Computed values

We ran DFT-r2SCAN on orthorhombic KNaPtP$_{2}$ (Cmcm, orthorhombic) and found that its formation energy per atom is -0.7 eV/atom. We ran r²SCAN+U on monoclinic CaFeZrNbO$_{7}$ (Cc, monoclinic) and found that its formation energy per atom is -3.1 eV/atom. When rhombohedral Na$_{4}$Pm$_{3}$SmS$_{8}$ (R$\bar{3}$m, rhombohedral) is calculated with DFT-r2SCAN, the formation energy per atom is -2.1 eV/atom. We ran r²SCAN+rVV10 on tetragonal CaSn$_{2}$Sb (P4/mmm, tetragonal) and found that its formation energy per atom is -0.4 eV/atom. We ran DFT-r2SCAN on ZrFeAl4 (Pmma) and found that its formation energy per atom is -0.3 eV/atom. When orthorhombic FeZn (Pmma, orthorhombic) is calculated with DFT-r2SCAN, the formation energy per atom is 0.0 eV/atom. When tetragonal Sr$_{2}$Ni$_{3}$CuAs$_{4}$ (P$\bar{4}$m2, tetragonal) is calculated with DFT-r2SCAN, the formation energy per atom is -0.7 eV/atom. When tetragonal Sc$_{5}$Sn$_{3}$ (I4/mcm, tetragonal) is calculated with DFT-r2SCAN, the formation energy per atom is -0.7 eV/atom. We ran DFT-r2SCAN on monoclinic Y$_{2}$AgGe$_{2}$ (C2/m, monoclinic) and found that its formation energy per atom is -0.8 eV/atom. We ran r²SCAN+U on orthorhombic Na$_{2}$InCrF$_{8}$ (Cmmm, orthorhombic) and found that its formation energy per atom is -3.0 eV/atom. We ran DFT-r2SCAN on Li3Bi2PuSe6 (C2/m) and found that its formation energy per atom is -1.1 eV/atom. We ran DFT-r2SCAN on tetragonal Y$_{2}$Ni$_{3}$CuGe$_{4}$ (P$\bar{4}$m2, tetragonal) and found that its formation energy per atom is -0.7 eV/atom.